Computed values

According to r²SCAN, Cu2CoY8 (C2/m) has an incompressibility of 52 GPa.

According to r²SCAN, GaYSi (Imma) has an incompressibility of 89 GPa.

According to r2SCAN+rVV10, TaCs2SBr5 (I4mm) has an incompressibility of 16 GPa.

According to r²SCAN, Ti3Ho2Si4 (P41212) has an incompressibility of 121 GPa.

At the r²SCAN level, TaGeSi (P4/nmm) shows an incompressibility of 170 GPa.

At the r²SCAN level, ZnPd2Ca2 (Immm) shows an incompressibility of 69 GPa.

According to r²SCAN, ordered Ba0.5Ca0.5Au2In (R-3m) has an incompressibility of 51 GPa.

At the r²SCAN level, CuRh2La2Ge3 (Amm2) shows an incompressibility of 111 GPa.